Simulation summary

crystal	space group	method	result	experiment
copper manganese antimonide	F-43m	DFT (r2SCAN)	maximum sphere-projected spin moment 4.20 μ_B	ordered moment = 3.9 μB (cubic, for Mn, 4.2 K)
strontium calcium manganese oxide Sr2CaMnO6	Pm	r2SCAN+U	per-atom electron population of the occupied Mn(3d) states 4.8; normalized first moment of the occupied Mn 3d projected density of states about EF -3.49 eV; per-atom electron population of the occupied O(2p) states 5.0; normalized first moment of the occupied O 2p projected density of states about EF -2.06 eV	-